DFT (r2SCAN) predicts that rhombohedral Ge4SSeTe2 [R3m] has a cell length a of 4.026 Å and a unit-cell edge length c of 42.92 Å.

DFT (r2SCAN) predicts that trigonal Cd2OS [P3m1] has a cell length a of 3.858 Å and a unit-cell edge length c of 6.356 Å.

DFT (r2SCAN) predicts that ilmenite-type ZnSnO3 [R-3] has a cell length a of 5.299 Å and a unit-cell edge length c of 14.06 Å. Experimentally, it has a = 5.284, c = 14.091 Å (ilmenite, powder X-ray diffraction).

DFT (r2SCAN) gives substitutional Co on the Ni site in monoclinic Hf3NiSi3 [C2/m] (1 in 6) a cell length a of 9.719 Å, a unit-cell parameter b of 3.808 Å, a unit-cell edge length c of 12.78 Å, an average bond length at the dopant site (4 nearest neighbors) of 2.296 Å and a change in average atomic volume of -0.042 %.

DFT (r2SCAN) predicts that substitutional Bi on the Sb site in tetragonal B4PAsSb2 [I-42m] (1 in 8) has a cell length a of 4.959 Å, a unit-cell edge length c of 9.998 Å, an average bond length at the dopant site (4 nearest neighbors) of 2.295 Å and a change in average atomic volume of 0.760 %.

DFT (r2SCAN) predicts that monoclinic Ti5FeN6 [C2/m] (remark: not the ground state) has a cell length a of 5.184 Å, a unit-cell parameter b of 8.972 Å, a unit-cell edge length c of 5.185 Å, a theoretical density of 5.541 g/cm³, an average nearest-neighbor distance ⟨dNN⟩ of 2.102 Å and a lattice parameter β (conventional cell) of 109.5 °.

DFT (r2SCAN) gives trigonal Sc2Ir3Zn [P-3m1] a cell length a of 4.458 Å, a unit-cell edge length c of 5.397 Å, a theoretical density of 13.09 g/cm³, an average nearest-neighbor distance ⟨dNN⟩ of 2.664 Å and a smallest interatomic separation of 2.646 Å.

DFT (r2SCAN) predicts that substitutional Ni on the Fe site in tetragonal FeRh3Al2 [P4/mmm] (1 in 4) has a cell length a of 2.968 Å, a unit-cell edge length c of 8.974 Å, an average bond length at the dopant site (8 nearest neighbors) of 2.593 Å and a change in average atomic volume of -0.673 %.

hybrid DFT (HSE06) predicts that substitutional Pt on the Sc site in zircon-type ScVO4 [I4_1/amd] (1 in 6) has a cell length a of 6.722 Å, a unit-cell edge length c of 6.189 Å, an average bond length at the dopant site (8 nearest neighbors) of 2.342 Å and a change in average atomic volume of -0.103 %.

DFT (r2SCAN) gives tetragonal MgRh2Si [P4/mmm] a cell length a of 2.930 Å and a unit-cell edge length c of 6.348 Å.

DFT (r2SCAN) predicts that substitutional Zn on the Fe site (site 4 of 5) in monoclinic Fe5Co3B4 [Cm] (1 in 15) has a cell length a of 7.120 Å, a unit-cell parameter b of 4.204 Å, a unit-cell edge length c of 7.191 Å, an average bond length at the dopant site (15 nearest neighbors) of 2.519 Å and a change in average atomic volume of 0.531 %.

DFT-PBEsol gives Fe4GaGe3 [R3] a cell length a of 6.484 Å and a unit-cell edge length c of 8.065 Å.